| formula | space group | case | functional | remark | result |
|---|---|---|---|---|---|
| a-SiO2 slab with 4.1 surface OH per nm² | - | reaction [C2H2N3]* + HfCp(NMe2)3 → NMe2* + [C2H2N3]Hf(C5H5)(NMe2)2 (HfCp(NMe2)3 = (cyclopentadienyl)tris(dimethylamido)hafnium) at a full inhibitor layer of 1,2,4-triazole (bound by triazole + OH* → C2H2N3* + H2O; 3.4 per nm²), less one molecule per cell,, 1.45 nm² cell, gas at 10 Pa | transition-state theory on rev-vdW-DF2//r2SCAN+rVV10 | not checked against measurements; a higher saddle may lie on the way; an unconfirmed saddle; one patch of a glass that a learned potential made; the slab has a lower form; with estimated vibrations | log10 of the surface reaction rate constant relative to the adsorbed state, k in s⁻¹, T = 250 °C 4.7 |
| ZnO:Ge (P6_3mc, N_Ge = 8.8×10²⁰ cm⁻³, substitutional on 2.08% of the Zn sublattice) | - | periodic array of neutral dopants, at the undoped r2SCAN lattice, no spin-orbit coupling | LAK on r2SCAN geometries | the same calculation in HSE06 missed its lab check | rigid-band blue shift of the absorption edge of the undoped host at the same electron density 1.615 eV; m*_opt (undoped host, rigid bands, same electron concentration) 0.520 m_0; unscreened plasma energy of the undoped host in the rigid-band approximation at the same electron concentration 2.16 eV |
| MoAl5 | R-3c | r2SCAN structure | r2SCAN + Boltzmann transport with a constant relaxation time | this method missed its lab check on Hall coefficients for a constant mean free path | ordinary Hall coefficient R_0 at 295 K in a weak field parallel to a (negative for electron-like carriers) -2.15 ×10⁻¹⁰ m³/C; ordinary Hall coefficient R_0 in the low-field limit (T = 295 K, H ∥ c, negative for electrons) -2.57 ×10⁻¹⁰ m³/C; 295 K ordinary Hall coeff. (low field, avg. over directions, − for electrons, + for holes) -2.29 ×10⁻¹⁰ m³/C |
| a-Si3N4 with 4.3 NH2/nm² and 4.3 NH/nm² | - | reaction [C5H9O2]* + Ru(EtCp)2 → EtCp* + [C5H9O2]Ru(EtCp) (Ru(EtCp)2 = bis(ethylcyclopentadienyl)ruthenium) at a full inhibitor layer of pivalic acid (bound by tBuCOOH + NH2* → C5H9O2* + NH3; 3.4 per nm²), 1.16 nm² cell, gas at 10 Pa | transition-state theory on HSE06-D3(BJ)//r2SCAN+rVV10 | not checked against measurements; from a constrained structure, not a true saddle; its edge-sharing tetrahedra may be unusually reactive; one patch of a glass that a learned potential made; other bonds change too; the slab has a lower form; with estimated vibrations | Arrhenius activation energy for reaction from the adsorbed state (250 °C) 9.79 eV; log10 of the surface reaction rate constant relative to the adsorbed state, k in s⁻¹, T = 250 °C -81.4; log10 of the reaction probability at 250 °C -94.6 |